Calculated properties

Q: What does BLYP give for rock-salt SrSe in Fm-3m?
A: The ε_∞ is 4.92.
Experiment gives it an electronic permittivity of 4.24.

Q: What does DFT-LDA give for cubic double perovskite Ba2YTaO6?
A: The ε_∞ is 4.68.